Computed values

We ran r2SCAN+rVV10 on a-Zr₀.₅₅Y₀.₄₅Ox (remark: a learned potential made the glass; this method failed its lab check; its conductivities tend to be low) and found that its Allen-Feldman thermal conductivity (100 K) is 0.489 W/(m K), its Allen-Feldman thermal conductivity (150 K) is 0.686 W/(m K), its Allen-Feldman thermal conductivity (200 K) is 0.822 W/(m K), its Allen-Feldman thermal conductivity (250 K) is 0.913 W/(m K), its Allen-Feldman thermal conductivity (400 K) is 1.05 W/(m K) and its Allen-Feldman thermal conductivity (500 K) is 1.09 W/(m K).
When amorphous Sb19Ge16S43Te22 is calculated with r2SCAN+rVV10 (remark: a learned potential made the glass; this method failed its lab check; its conductivities tend to be low), the Allen-Feldman thermal conductivity (600 K) is 0.151 W/(m K).